DFT results

* Hf5ZrGa2O2 (Amm2, #38): r²SCAN density of states within about 0.2 eV of the Fermi level 0.457 states/eV per atom
* Y2Pt4CdGa (P-3m1): M06-SX density of states within about 0.2 eV of the Fermi level 0.326 states/eV per atom
* BaNi2Sb2 (I4/mmm): LDA density of states within about 0.2 eV of the Fermi level 0.582 states/eV per atom
* TiIrCuIn (F-43m, #216), biaxially strained by +1.6% in the (111) plane: r²SCAN density of states within about 0.2 eV of the Fermi level 0.794 states/eV per atom, mean Fermi velocity 3.105 10⁵ m/s, energy relative to the unstrained cell 6.539 meV/atom, mean in-plane stress, positive in tension 4.308 GPa
* MnIrCoPb (F-43m): MS0 density of states within about 0.2 eV of the Fermi level 0.370 states/eV per atom, mean Fermi velocity 5.574 10⁵ m/s, spin polarisation near the Fermi level 37.09 %, largest spin moment on one atom 3.709 μB
* CaY2TiP4 (P2/m, #10): PBEsol density of states within about 0.2 eV of the Fermi level 0.190 states/eV per atom
* Ca2Au6In (Fm-3m, #225): PBEsol density of states within about 0.2 eV of the Fermi level 0.275 states/eV per atom
* Rh2Li3 (R-3m, #166), at 4 GPa: BEEF-vdW density of states within about 0.2 eV of the Fermi level 0.947 states/eV per atom
* Zr4Si2CN (P-3m1, #164), at the lattice parameters of Ti4Si2CN: HSE06 density of states within about 0.2 eV of the Fermi level 0.252 states/eV per atom, shear modulus (Hill average) 171.6 GPa, Young's modulus (Hill average) 450.4 GPa, elastic constant C11 533.5 GPa, elastic constant C12 286.2 GPa, elastic constant C13 341.4 GPa
* Y4SnBiS2 (P2/m): WC density of states within about 0.2 eV of the Fermi level 0.380 states/eV per atom
* Mg2Zr2Mn (I4/mmm, #139), -3% uniaxial deformation along [110], cell otherwise fixed: r²SCAN density of states within about 0.2 eV of the Fermi level 0.667 states/eV per atom
* Ca2Au4GaGe3 (P-4m2, #115), at the lattice parameters of Ba2Au4GaGe3: PBEsol density of states within about 0.2 eV of the Fermi level 0.460 states/eV per atom
* NiGe (nickel germanide) (F-43m, #216): PBEsol density of states within about 0.2 eV of the Fermi level 0.525 states/eV per atom, mean Fermi velocity 7.864 10⁵ m/s, energy relative to the P213 structure 545.0 meV/atom
* Ti2Fe2RhPdAl2 (P-4m2, #115): r²SCAN (remark: doubtful) density of states within about 0.2 eV of the Fermi level 0.311 states/eV per atom, spin polarisation near the Fermi level 92.03 %
* SrMg4Ge3 (P4/mmm, #123): PBEsol density of states within about 0.2 eV of the Fermi level 0.197 states/eV per atom, shear modulus (Hill average) 37.10 GPa, Young's modulus (Hill average) 89.56 GPa, elastic constant C11 101.8 GPa, elastic constant C12 20.96 GPa, elastic constant C13 28.52 GPa
* TaZrCoSi2 (C2/m, #12): LDA density of states within about 0.2 eV of the Fermi level 0.481 states/eV per atom
* Au2Pb3 (P63/mmc): HISS density of states within about 0.2 eV of the Fermi level 0.425 states/eV per atom
* WPd6Ga (P4/mmm), -1% biaxial strain in the (100) plane: LDA density of states within about 0.2 eV of the Fermi level 0.713 states/eV per atom
* full-Heusler MnIr2Si: PBEsol density of states within about 0.2 eV of the Fermi level 0.585 states/eV per atom, mean Fermi velocity 2.980 10⁵ m/s, spin polarisation near the Fermi level 3.79 %, largest spin moment on one atom 3.586 μB
* Sb2Te3 (antimony telluride) (R-3m, #166): r2SCAN-L (remark: doubtful) density of states within about 0.2 eV of the Fermi level 0.301 states/eV per atom
* Ce2Cu2Cd (Immm, #71): PBEsol (remark: doubtful) density of states within about 0.2 eV of the Fermi level 2.522 states/eV per atom
* Sr2Pd3CuBi4 (P-4m2, #115): TM density of states within about 0.2 eV of the Fermi level 0.456 states/eV per atom
* Hf2GaN (R-3m, #166): PBEsol density of states within about 0.2 eV of the Fermi level 0.351 states/eV per atom, mean Fermi velocity 5.177 10⁵ m/s
* ScHfBi (P4/nmm): revTPSS density of states within about 0.2 eV of the Fermi level 0.830 states/eV per atom